Calculated properties

NaAgPdH4 (space group I-4m2)
functional: r2SCAN meta-GGA
remark: doubtful: the cell and its end members may not have kept one structure
formation energy referenced to the I4/mmm phases of Na2PdH4 and Ag2PdH4: 15.78 meV per atom